First-principles data

revPBE gives Eu3Sb4S9 (space group Pnma) (remark: it relaxed far from the starting structure) a formation energy from the elements of -0.92 eV per atom.
Experimentally, UO3 (P21) has a formation enthalpy of -1220 kJ/mol, or -3.161 eV/atom (β). BEEF-vdW, with its ensemble's spread gives beta-UO3 (space group P21) a formation energy from the elements of -2.98 eV per atom.
HSE06 hybrid DFT gives cubic Rb2TeI6 a formation energy from the elements of -0.83 eV per atom.
SCAN predicts that K3SbS4 (space group Cmc21) has a formation energy from the elements of -1.05 eV per atom.